First-principles data

r²SCAN gives NiTa<sub>2</sub>As (P2<sub>1</sub>/m) (remark: with spin-orbit coupling) an energy above competing phases of 32 meV/atom.